Computed values

Task: estimate the r2SCAN+rVV10 result for Ag2HgGeTe3Se [Cm].
Answer: vibrational free energy at 50 K 17 meV per atom, vibrational free energy at 100 K 8 meV per atom, vibrational free energy at 200 K -25 meV per atom, vibrational free energy at 298 K -70 meV per atom, vibrational free energy at 600 K -250 meV per atom and vibrational free energy at 1000 K -550 meV per atom